First-principles data

formula	space group	case	method	remark	result
Ta$_{2}$N	P-3m1, no. 164	free-standing 0.58 nm diameter [2-1-10] nanowire, modeled as a periodic Ta$_{4}$N$_{2}$ cell of 6 atoms	RPBE on rescaled r2SCAN geometries	this method missed its lab check on elements' work functions	work function 3.59 eV
the reaction CH3C(CH)N* → CH2C(CH)N* + H* on Al/Cu-terminated θ-CuAl2(101)	-	-	rev-vdW-DF2	this method missed its lab check; the surface itself rearranges	activation energy from the adsorbed reactant 1.27 eV
gas-phase dissociative electron attachment e⁻ + Zr(OMe)3(OSiMe3) → Zr(OMe)3 + OSiMe3⁻	-	-	r2SCAN-D4//ωB97X-D3(BJ)	not checked against measurements	reaction threshold energy from thermochemistry at 0 K 2.68 eV
reaction Mo((CH3)3CN)2(N(CH3)2)2* → Mo((CH3)3CN)2(N(CH3)2)* + N(CH3)2* on Si-terminated Mo3Si(110)	-	-	optB88-vdW//rev-vdW-DF2	the same calculation in rev-vdW-DF2 missed its lab check; the barrier may be far too high, as the path may not begin at the reactant's lowest pose	activation energy from the adsorbed reactant 0.79 eV
TiSi	Pnma, no. 62	vacancy-assisted bismuth migration, Si-site substitution plus Si vacancy, b < c < a cell convention, element-rich limits at the elemental phases or spontaneous vacancy onset, ignoring other compounds	RPBE on r2SCAN geometries	the same calculation in r2SCAN missed its lab check; an upper bound; diffusion in real samples may be far faster	Ti-rich activation energy for diffusion via equilibrium vacancies 3.28 eV; Si-rich activation energy for diffusion via equilibrium vacancies 4.76 eV
subsurface interstitial N under the Si/Ti-terminated C54-TiSi2(131) surface	-	axes a < b < c, the most weakly bound atom of an adsorbed layer of 9.5 N atoms/nm² (7 per cell), with the others left on the surface, most stable site 2.15 to 4.3 Å deep	rev-vdW-DF2	the layer reconstructs the surface, and other reconstructions may be lower	maximum displacement d$_{max}$ of any host atom in response to all N in the supercell 1.18 Å; elastic energy stored in the cell's host lattice by all its nitrogen atoms 4.35 eV
bare Rh(111)	-	band of the skeletal bend at C bonded to Co, O and three Rh (mixed with the antisymmetric Co-C stretch of CH bonded to two C and Co; antisymmetric Rh-C stretch of C bonded to Co, O and three Rh; one mode per cell) at the reacting site after the step CoCp(CO)2 → Co(C5H5)(CO)* + CO*, 1.0 nm² cell	r2SCAN+rVV10	not checked against measurements; the product may have lower forms	infrared band strength per cell for out-of-plane polarisation 0.0 km/mol
Mo	Im-3m, no. 229	ordered alloy with Zr on 1 of 16 Mo sites, Mo$_{15}$Zr cell in Pm-3m, no net charge	r2SCAN	good to about 1 Å³	(V$_{alloy}$ − V$_{host}$) per Zr atom 4.8 Å^3
hydrogen-terminated germanium (110) with one Ge-H bond per top-layer atom	-	etch step (*Ge)(*GeH)2Ge• + CHF3(g) → (*Ge)(*GeH)2GeF + CHF2(g) (the dangling bond taking F from CHF3), 1.36 nm² supercell	transition-state theory on HSE06-D3(BJ)//r2SCAN+rVV10 with a ωB97M-V cluster correction	r2SCAN+rVV10 missed its lab check on barriers; semilocal DFT tends to lower or remove radicals' barriers	log10 of the rate of passage through the TS in s⁻¹ per free site from the gas-phase reactant at 1 Torr and 25 °C -25.5; log10 of the rate of passage through the TS in s⁻¹ per free site from the gas-phase reactant at 1 Torr and 250 °C -13.2; log10 of the rate of passage through the TS in s⁻¹ per free site from the gas-phase reactant at 1 Torr and 600 °C -6.4; log10 of the rate constant in s⁻¹ for passage from the adsorbed state through the TS at 25 °C -16.9
reaction Si2H6* → 2 SiH3* on Si-terminated MnP-type RhSi(011) (axes b < a < c) precovered with 12.6 Si per nm²	-	1.58 nm² surface supercell	optB88-vdW//rev-vdW-DF2	not checked against measurements; the search may have missed a lower arrangement of the layer	Δ$_{r}$E for separately adsorbed species -0.96 eV
gaseous FeCl2(CO)2	-	name: dicarbonyldichloroiron	G0W0@ωB97X-D3(BJ)//ωB97X-D3(BJ)	not checked against measurements	binding energy of occupied level 13 counted down from the HOMO, degenerate levels counted once 13.9 eV; binding energy of occupied level 14 counted down from the HOMO, degenerate levels counted once 14.5 eV; binding energy of occupied level 15 counted down from the HOMO, degenerate levels counted once 16.1 eV; binding energy of occupied level 16 counted down from the HOMO, degenerate levels counted once 16.6 eV; binding energy of occupied level 17 counted down from the HOMO, degenerate levels counted once 17.0 eV; binding energy of occupied level 18 counted down from the HOMO, degenerate levels counted once 17.3 eV
V/o-Hf$_{0.5}$Zr$_{0.5}$O$_{2}$/V stack in short circuit ((001)-oriented Pca2_1 film, (110)-oriented metal)	-	8 cation planes thick, ordered alloy, bcc V strained to fit the film, abrupt single-domain model, polarization counted from cubic fluorite, polarized from bottom to top, with one O moved from the film's outermost layer into the electrode at the top interface, one per 79 Å², neutral cell	PBEsol on r2SCAN+rVV10 geometries	the same calculation in r2SCAN+rVV10 missed its lab check	total-energy change for uptake of that oxygen atom by the electrode 0.28 eV